| crystal | case | theory | remark | energy of charge state q minus the mean energy of states q−1 and q+1 (q is never stable when positive) [eV] |
|---|---|---|---|---|
| Ga2O3 in the amorphous state | O vacancy (charge +1; the missing O was bonded to 3 Ga; nearest metals Ga at 1.9 Å, Ga at 2.2 Å, Ga at 2.3 Å, Ga at 3.3 Å and Ga at 3.4 Å) | HSE06 | not checked against measurements; a learned potential made the glass | 0.82 |
| low-density amorphous structure of InGaZnO4 at 5.24 grams per cubic centimetre | O vacancy (charge +1; the missing O was bonded to 2 In and 1 Ga; nearest metals In at 1.9 Å, In at 2.0 Å, Ga at 2.1 Å, Ga at 2.9 Å and In at 3.5 Å) | HSE06 | not checked against measurements; a learned potential made the glass | 0.63 |
| a-InGaZnO (In:Ga:Zn = 1:1:4) | O vacancy holding one H (charge 0; as H on metal; the missing O was bonded to 2 In and 2 Zn; nearest metals In at 1.9 Å, In at 2.2 Å, Zn at 2.3 Å, Zn at 2.5 Å and In at 3.5 Å) | HSE06 | not checked against measurements; a learned potential made the glass; it may ionize in a larger cell | 0.93 |
| amorphous Ga-Zn oxide (Ga:Zn = 5:1) | O vacancy (charge +1; the missing O was bonded to 2 Ga and 1 Zn; nearest metals Ga at 1.5 Å, Zn at 2.3 Å, Ga at 2.4 Å, Ga at 3.0 Å and Zn at 3.5 Å) | HSE06 | not checked against measurements; a learned potential made the glass | 0.75 |
| amorphous In-Ga-Zn oxide (In:Ga:Zn = 3:2:1) | O vacancy (charge +1; the missing O was bonded to 3 In and 1 Ga; nearest metals In at 1.6 Å, Ga at 2.0 Å, In at 2.5 Å, In at 2.7 Å and Zn at 3.3 Å) | HSE06 | not checked against measurements; a learned potential made the glass; it may ionize in a larger cell | 0.53 |
| amorphous Ga-Zn oxide (Ga:Zn = 1:2) | O vacancy holding one H (charge 0; as H on metal; the missing O was bonded to 4 Zn; nearest metals Zn at 1.7 Å, Zn at 2.0 Å, Zn at 2.3 Å, Zn at 2.7 Å and Zn at 3.2 Å) | HSE06 | not checked against measurements; a learned potential made the glass; it may ionize in a larger cell | 0.37 |
| amorphous InZnO_x (In/Zn = 1/1) | O vacancy (charge +1; the missing O was bonded to 3 In; nearest metals In at 1.9 Å, In at 2.1 Å, In at 2.7 Å, Zn at 3.0 Å and Zn at 3.3 Å) | HSE06 | not checked against measurements; a learned potential made the glass | 0.97 |
| amorphous Ga-Zn oxide (Ga:Zn = 2:1) | O vacancy holding one H (charge 0; as H on metal; the missing O was bonded to 3 Ga; nearest metals Ga at 1.7 Å, Ga at 1.7 Å, Ga at 2.0 Å, Ga at 3.3 Å and Zn at 3.4 Å) | HSE06 | not checked against measurements; a learned potential made the glass | 0.78 |
| a-InGaZnO (In:Ga:Zn = 2:3:1) | O vacancy (charge +1; the missing O was bonded to 2 In, 1 Ga and 1 Zn; nearest metals Zn at 1.6 Å, In at 1.9 Å, In at 2.4 Å, Ga at 2.6 Å and Ga at 3.7 Å) | HSE06 | not checked against measurements; a learned potential made the glass; it may ionize in a larger cell | 0.21 |
| a-InGaZnO (In:Ga:Zn = 1:1:2) | O vacancy (charge +1; the missing O was bonded to 2 Ga and 1 Zn; nearest metals Ga at 1.6 Å, Ga at 2.0 Å, Zn at 2.3 Å, Zn at 3.5 Å and Ga at 3.6 Å) | HSE06 | not checked against measurements; a learned potential made the glass | 1.36 |
| amorphous GaZnO_x (Ga/Zn = 1/5) | O vacancy (charge +1; the missing O was bonded to 5 Zn; nearest metals Zn at 2.2 Å, Zn at 2.2 Å, Zn at 2.3 Å, Zn at 2.4 Å and Zn at 2.7 Å) | HSE06 | not checked against measurements; a learned potential made the glass; it may ionize in a larger cell | 0.41 |
| In2O3 in the amorphous state | O vacancy (charge +1; the missing O was bonded to 4 In; nearest metals In at 1.9 Å, In at 2.2 Å, In at 2.2 Å, In at 2.7 Å and In at 4.0 Å) | HSE06 | not checked against measurements; a learned potential made the glass; it may ionize in a larger cell | 0.36 |
| amorphous InZnO_x (In/Zn = 1/3) | O vacancy (charge +1; the missing O was bonded to 1 In and 3 Zn; nearest metals Zn at 1.8 Å, Zn at 2.0 Å, Zn at 2.4 Å, In at 2.6 Å and Zn at 3.1 Å) | HSE06 | not checked against measurements; a learned potential made the glass; it may ionize in a larger cell | 0.40 |
| amorphous In-Ga-Zn oxide (In:Ga:Zn = 1:2:1) | O vacancy holding one H (charge 0; as H on metal; the missing O was bonded to 1 In, 2 Ga and 1 Zn; nearest metals Ga at 1.7 Å, In at 1.8 Å, Ga at 2.1 Å, Zn at 2.6 Å and Zn at 3.6 Å) | HSE06 | not checked against measurements; a learned potential made the glass | 0.62 |
| amorphous In-Ga-Zn oxide (In:Ga:Zn = 4:2:3) | O vacancy (charge +1; the missing O was bonded to 1 In, 1 Ga and 1 Zn; nearest metals Ga at 1.9 Å, Zn at 2.3 Å, In at 2.6 Å, Zn at 3.0 Å and In at 3.5 Å) | HSE06 | not checked against measurements; a learned potential made the glass; it may ionize in a larger cell | 0.24 |
| a-InGaZnO (In:Ga:Zn = 2:1:3) | O vacancy (charge +1; the missing O was bonded to 2 In and 2 Zn; nearest metals In at 1.9 Å, Zn at 2.1 Å, In at 2.4 Å, Zn at 2.5 Å and Zn at 3.5 Å) | HSE06 | not checked against measurements; a learned potential made the glass | 0.16 |